With r2SCAN+rVV10, we obtain for an O atom (in C8H11O2Si; bonded to C and Si; one of 2 alike) of reacted SiPh(OMe)3 (split into C8H11O2Si (on O) and CH3O (on Si)) on dried a-SiO2 with strained, exposed Si atoms and 1.4 free OH groups per nm² (adsorbate coverage of 0.69 per nm²) (remark: one small patch, and a learned potential made the glass; the surface is metastable, as it has a lower form; other products may be lower) a bond length O-C of 1.42 Å, a bond length O-Si of 1.63 Å and a height above the adsorbate-free surface's top heavy atom of 2.2 Å.
With r2SCAN+rVV10, we obtain for an O atom (in CO2; bonded to C; accepting 2 H bonds from N) of reacted CO2 (turned into CH2NO2 (with NH2 from the slab, on Si)) on amorphous Si3N4 with NH2 and NH surface densities of 4.3 and 4.3 nm⁻², respectively (adsorbate coverage of 0.86 per nm²) (remark: one small patch, and a learned potential made the glass; the surface is metastable, as it has a lower form; other products may be lower) a bond length O-C of 1.22 Å, a shortest hydrogen-bond length from H to its acceptor (accepted from N) of 2.16 Å and a height above the adsorbate-free surface's top heavy atom of 0.4 Å.
With r2SCAN+rVV10, we obtain for an O atom (in CO; bonded to C) of the adsorbed product of the step Ru(dmbd)(CO)3 → Ru(dmbd)(CO)2* + CO* (dmbd = 2,3-dimethylbutadiene) on adsorbate-free Ru(0001) (adsorbate coverage of 0.99 per nm²) (remark: the product may have lower forms) a bond length O-C of 1.20 Å and a height above the adsorbate-free surface's top heavy atom of 2.6 Å.